Computed values

NaW2O5(AsO4) in P212121, N on O's site / r2SCAN, against HSE06's band edges / defect's classical barrier to capture 0.02 eV
zinc titanium nitride in Pna2_1, orthorhombic, carbon substituting for nitrogen / r2SCAN, against HSE06's band edges / defect's classical barrier to capture 2.66 eV